Calculated properties

Crystal  Symmetry  System  Method  Remark  Result  expt.
Au2MgSiSe2Te2  C2  on the lattice of Au2CdSiSe2Te2  GGA-PBEsol  doubtful  orientationally averaged electronic relative permittivity εr,∞ 11.64; directionally averaged long-wavelength refractive index 3.411  -
RbNaTeCl₆  P312  ε_[1-100] = -1.2%, uniaxial  r2SCAN+D3(BJ)  -  orientationally averaged electronic relative permittivity εr,∞ 2.846; directionally averaged long-wavelength refractive index 1.687  -
Zn₃Al₂S₅Se  R3  biaxial ε∥ = -0.5%, (0001) plane  r2SCAN+D3(BJ)  -  orientationally averaged electronic relative permittivity εr,∞ 5.087; directionally averaged long-wavelength refractive index 2.256; birefringence (ne − no) 0.018  -
Fr2CaCl4  I4/mmm  -  GGA-PBEsol  doubtful: two programs disagree under PBEsol  orientationally averaged electronic relative permittivity εr,∞ 2.759; directionally averaged long-wavelength refractive index 1.661; birefringence (ne − no) 0.000  -
HgMoO4  C2/c  -  r²SCAN  -  orientationally averaged electronic relative permittivity εr,∞ 4.952; directionally averaged long-wavelength refractive index 2.225  -
Al₄PAs₂Sb  P-4m2  -  GGA-PBEsol  doubtful  orientationally averaged electronic relative permittivity εr,∞ 9.937; directionally averaged long-wavelength refractive index 3.152  -
RbCdYBrCl₅  P1  -  GGA-PBEsol  -  orientationally averaged electronic relative permittivity εr,∞ 2.834; directionally averaged long-wavelength refractive index 1.683  -
isokite (CaMgPO₄F)  -  +1.12% shear, axes [100] and [010]  r2SCAN+D4  -  orientationally averaged electronic relative permittivity εr,∞ 2.623; directionally averaged long-wavelength refractive index 1.619  unstrained CaMgPO4F (isokite, C2/c): refractive index = 1.594 (at 589 nm, monoclinic)
Sr3Ti2SnO9  P-3m1  -  AK13  -  orientationally averaged electronic relative permittivity εr,∞ 4.788; directionally averaged long-wavelength refractive index 2.188; birefringence (ne − no) -0.023  -
LuScAl2O6  R3  -  r²SCAN  -  orientationally averaged electronic relative permittivity εr,∞ 3.879; directionally averaged long-wavelength refractive index 1.970; birefringence (ne − no) -0.054  -
MgCdZn₃Se₅  R3m  -  GGA-PBEsol  doubtful  orientationally averaged electronic relative permittivity εr,∞ 6.924; directionally averaged long-wavelength refractive index 2.631  -
Zr₃Pd₄Bi₃As  I222  -  GGA-PBEsol  doubtful  orientationally averaged electronic relative permittivity εr,∞ 22.06; directionally averaged long-wavelength refractive index 4.696  -
Cd3PBrI2  Pm  -  GGA-PBEsol  doubtful  orientationally averaged electronic relative permittivity εr,∞ 5.538; directionally averaged long-wavelength refractive index 2.353  -
ZnCdP₄  Pc  -  r²SCAN  -  orientationally averaged electronic relative permittivity εr,∞ 8.944; directionally averaged long-wavelength refractive index 2.991  -
InP (indium monophosphide)  P4₂/mnm  -  r2SCAN+D3(BJ)-ATM  doubtful  orientationally averaged electronic relative permittivity εr,∞ 8.885; directionally averaged long-wavelength refractive index 2.981  InP (cubic, F-43m): electronic permittivity = 9.5; InP (phase not stated): refractive index = 3.1 (300 K, infrared)
FrICl₂  R-3m  -  GGA-PBEsol  -  orientationally averaged electronic relative permittivity εr,∞ 3.612; directionally averaged long-wavelength refractive index 1.900; birefringence (ne − no) 0.472  -
RbNaZn₂P₂  P-3m1  -  GGA-PBEsol  doubtful  orientationally averaged electronic relative permittivity εr,∞ 8.810; average lattice thermal conductivity at 300 K 3.376 W m-1 K-1; basal-plane (⊥ c) lattice thermal conductivity at T = 300 K 4.584 W m-1 K-1; c-axis phonon thermal conductivity κph at T = 300 K 0.961 W m-1 K-1; κl,avg (300 K, no isotope scattering) 3.474 W m-1 K-1; directionally averaged long-wavelength refractive index 2.968  -
Ca₂MgSbAs  Cmc2₁  -  GGA-PBEsol  doubtful  orientationally averaged electronic relative permittivity εr,∞ 10.60; average lattice thermal conductivity at 300 K 1.446 W m-1 K-1; κl,avg (300 K, no isotope scattering) 1.461 W m-1 K-1; directionally averaged long-wavelength refractive index 3.256  -
MgScNO  P4/mmm  -  r2SCAN+D3(BJ)-ATM  doubtful  orientationally averaged electronic relative permittivity εr,∞ 6.205; directionally averaged long-wavelength refractive index 2.491  -
Sr₂CaMgO₄  I-4m2  -  r²SCAN  -  orientationally averaged electronic relative permittivity εr,∞ 3.504; directionally averaged long-wavelength refractive index 1.872; birefringence (ne − no) -0.021  -
GaAl₃P₂Sb₂  P-4m2  ε_[001] = +1%, uniaxial  GGA-PBEsol  doubtful  orientationally averaged electronic relative permittivity εr,∞ 11.40; directionally averaged long-wavelength refractive index 3.376  -
Rb4SeSO6  P3m1  -  r²SCAN  -  orientationally averaged electronic relative permittivity εr,∞ 2.491; directionally averaged long-wavelength refractive index 1.578; birefringence (ne − no) -0.038  -
ScGaZnO₄  R3m  -  r2SCAN+D3(BJ)-ATM  -  orientationally averaged electronic relative permittivity εr,∞ 4.040; directionally averaged long-wavelength refractive index 2.010; birefringence (ne − no) -0.030  -
Ca₂PF  Pmmn  -  GGA-PBEsol  doubtful  orientationally averaged electronic relative permittivity εr,∞ 6.416; directionally averaged long-wavelength refractive index 2.533  -